crystal & space group & case & method & remark & result \\
\hline
trigonal Mg$_{4}$GeSiO$_{8}$ & P3m1 & - & PBEsol & - & elastic Debye temperature 635.4 K \\
monoclinic Ta$_{4}$NiIr$_{7}$ & C2/m & +1% isotropic strain within the (001) plane & r2SCAN & without LO-TO splitting & top optical phonon 202 cm-1 \\
monoclinic LaAgInGa$_{2}$ & C2 & - & mBEEF & - & density of states within about 0.4 eV of the Fermi level 0.316 states/eV per atom \\
orthorhombic InAl$_{3}$P$_{2}$Sb$_{2}$ & Cmm2 & - & PET-MAD-S 1.6 (machine-learned potential) & without LO-TO splitting & top optical phonon 371 cm-1 \\
cubic Ba$_{4}$O$_{3}$ & P$\bar{4}$3m & +3.6% isotropic strain within the (111) plane & LDA & - & volume 30.4 Å³/atom \\
orthorhombic copper(I) dicyanamide (CuC$_{2}$N$_{3}$) & Cmcm & - & HSE06+BSE & - & binding energy of the lowest direct exciton 0.794 eV; energy of the lowest bright exciton 3.285 eV; refractive index at 589 nm with excitons 2.258 \\
tetragonal CsRbCd$_{2}$Bi$_{2}$ & P4mm & - & MACE-MPA-0 (machine-learned potential) & - & energy of formation -0.34 eV/atom \\
rhombohedral NiAgCu$_{3}$ & R3m & - & HSE06 & doubtful & volume 13.2 Å³/atom \\